formula, symmetry, system, functional, remark, result
Co3NiSi8, Cmmm, -, PBE, -, longest distance from Co to its first shell of neighbours 2.329 Å
Zn2SeTe, R3m, +3% uniaxial strain along [0001], r2SCAN, -, mean transverse strain -0.732 %
Mg₂Ni, P6₂22, at 20 GPa, PBE, -, density of states within about 0.4 eV of the Fermi level 0.424 states/eV per atom
GaKSSe, -, 2D sheet, PBE, -, mean distance to the nearest neighbour 2.792 Å; height between the outermost atoms 5.528 Å; lattice constant a 4.567 Å; mean distance from the K site to its 4 nearest neighbours 3.263 Å
ordered Na₀.₂₅Rb₀.₇₅H, C2, -, PBE, -, energy relative to the Pmmm order -6.801 meV/atom
CoPtSi₄, R-3m, -, MS2, -, density of states within about 0.2 eV of the Fermi level 0.188 states/eV per atom
C₃N₅Zr₈, C2/m, "ordering with C2/m symmetry, 54% of pairs unlike", PET-OMat-S (machine-learned potential), -, lowest optical phonon at the zone centre (negative if imaginary) 111.7 cm⁻¹
Fe₉Mn₃O₁₆, Pmm2, -, r2SCAN, -, "calculated gap between filled and empty bands at the mesh's k-points, which can be wider than the band gap (0 if under 0.1 eV) 0.00 eV"
Mg2SnSiO6, R3, +1.5% uniaxial strain along [0001], PBEsol, -, "hole mass (harmonic mean over directions) 2.207 m_e; energy relative to the unstrained cell 1.495 meV/atom; uniaxial stress, positive in tension 3.527 GPa"
HfO₃Zn, R3c, -, PBE, -, mean electron mass 0.40 m_e
ordered Mg₀.₅Zn₀.₅Se, R3m, -, PBEsol, without LO-TO splitting, top optical phonon 293 cm-1
Pb2SnTi3O9, P4/mmm, -, MACE-MPA-0 (machine-learned potential), -, energy of formation -2.41 eV/atom
AsCoO3, P4mm, at 5 GPa, r2SCAN, -, density of states within about 0.2 eV of the Fermi level 0.057 states/eV per atom
alpha-NiS, P63/mmc, -1% uniaxial strain along [1-100], PBE, doubtful, mean Fermi velocity 3.472 10⁵ m/s
1T-HfSe2, P-3m1, +0.75% shear strain between [11-20] and [0001], r²SCAN+rVV10, without LO-TO splitting, top optical phonon 222 cm-1
CdMg₃S₃Te, P3m1, under biaxial strain of +1% in the (0001) plane, r2SCAN, -, calculated band gap 1.55 eV